DFT results

Al2NP in P3m1 / SCAN (remark: doubtful: it includes the strain energy of another functional's geometry) / energy of formation -0.86 eV per atom
YCu3Te3 in R-3 / PBE (remark: doubtful: it includes the strain energy of another functional's geometry) / energy of formation -0.48 eV per atom
Cs2AgBiCl6 double perovskite in Fm-3m / SevenNet-0 (machine-learned potential) / energy of formation -1.44 eV per atom
ordered Mg0.5Cd0.5S in R3m / PBEsol / energy of formation -1.01 eV per atom
In3Na5O4 in P2 / r2SCAN / energy of formation -1.14 eV per atom
AlAsO4 (aluminum orthoarsenate) in I-4 / vdW-DF-C09 / energy of formation -1.86 eV per atom [observed: AlAsO4 (P3121): formation enthalpy = -1431.1 kJ/mol (298.15 K)]
GeSe2 (germanium(IV) selenide), 2D sheet / PBEsol / energy of formation -0.13 eV per atom
Zn3SeTe2 in P-3m1 / PBEsol (remark: doubtful: it includes the strain energy of another functional's geometry) / energy of formation -0.22 eV per atom
Ge5Si2C in P3m1 / PBE+SOC (remark: doubtful: it includes the strain energy of another functional's geometry) / energy of formation 0.35 eV per atom
TiWSn4 in Fdd2 / PET-MAD-S 1.6 (machine-learned potential) / energy of formation 0.04 eV per atom
YNbCS in R3m / PET-OMat-S (machine-learned potential) / energy of formation -0.99 eV per atom
Mg6PAs3 in R-3m / PBEsol / energy of formation -0.45 eV per atom